crystal & space group & system & method & remark & result \\
\hline
calcium cadmium copper oxide CaCdCu4O6 & No. 25 & - & HISS & - & density of electronic states g(E) within roughly 0.4 eV on either side of the Fermi level 0.192 states/eV per atom \\
zirconium niobium rhenium sulfide ZrNb2ReS8 & No. 156 & +0.8% equibiaxial strain in (0001) & rVV10 & doubtful & density of electronic states g(E) within roughly 0.4 eV on either side of the Fermi level 0.564 states/eV per atom \\
GaAl6Sb3As4 & No. 12 & - & PBEsol & - & density of electronic states g(E) within roughly 0.4 eV on either side of the Fermi level 0.360 states/eV per atom \\
B4Al3Sb4As3 & No. 160 & - & LDA & - & density of electronic states g(E) within roughly 0.4 eV on either side of the Fermi level 0.121 states/eV per atom \\
Y8Ru2CoNi intermetallic & No. 89 & - & LDA & - & density of electronic states g(E) within roughly 0.4 eV on either side of the Fermi level 1.064 states/eV per atom; mixing energy relative to Y4RuCo and Y4RuNi in the I422 structure -0.519 meV atom⁻¹ \\
Mn5HgS2Te4 & P3m1 & - & PBEsol & not the ground state & density of electronic states g(E) within roughly 0.4 eV on either side of the Fermi level 0.513 states/eV per atom; spin polarization P close to the Fermi level -51.16 %; maximum local spin moment 4.387 Bohr magnetons \\
Hf2TiRu3Fe3Pb3 & Imm2 & - & r2SCAN & - & density of electronic states g(E) within roughly 0.4 eV on either side of the Fermi level 0.440 states/eV per atom \\
Ta8Al2SiGe & No. 89 & - & PBEsol & - & density of electronic states g(E) within roughly 0.4 eV on either side of the Fermi level 0.617 states/eV per atom; polycrystalline shear modulus in the Voigt-Reuss-Hill approximation 120.5 GPa; Young's modulus (Voigt–Reuss–Hill average) 302.3 GPa; maximum phonon frequency at Γ (simulation cell) 469.0 cm^-1; mixing energy relative to Ta4AlSi and Ta4AlGe in the I422 structure -2.674 meV atom⁻¹; Poisson's ratio νH in the Hill approximation 0.255 \\
Ta2Mo2S7Se & No. 156 & - & HSE12 & - & density of electronic states g(E) within roughly 0.4 eV on either side of the Fermi level 0.331 states/eV per atom \\
zirconium molybdenum nitride ZrMo2N3 & No. 123 & - & LDA & - & density of electronic states g(E) within roughly 0.4 eV on either side of the Fermi level 0.653 states/eV per atom \\
Ba2Zn4Al2SiGe & No. 38 & - & LDA & - & density of electronic states g(E) within roughly 0.4 eV on either side of the Fermi level 0.334 states/eV per atom \\
barium copper tin germanide BaCuSn2Ge & No. 107 & - & HISS & - & density of electronic states g(E) within roughly 0.4 eV on either side of the Fermi level 0.206 states/eV per atom; maximum phonon frequency at Γ (simulation cell) 195.2 cm^-1; mixing energy relative to BaCuSn3 and BaCuGe3 in the I4mm structure 8.699 meV atom⁻¹ \\
IrSnTe4 & P-1 & - & r2SCAN & - & density of electronic states g(E) within roughly 0.4 eV on either side of the Fermi level 0.427 states/eV per atom \\
Hf3Nb5Ru4 & I4/mmm & - & LDA & - & density of electronic states g(E) within roughly 0.4 eV on either side of the Fermi level 0.842 states/eV per atom \\
Ca8Pd3Au & P422 & - & HSE06 & - & density of electronic states g(E) within roughly 0.4 eV on either side of the Fermi level 0.507 states/eV per atom \\
cubic Laves phase TaCo2 & - & - & HSE06 & - & density of electronic states g(E) within roughly 0.4 eV on either side of the Fermi level 0.595 states/eV per atom; spin polarization P close to the Fermi level -21.68 %; maximum local spin moment 2.256 Bohr magnetons \\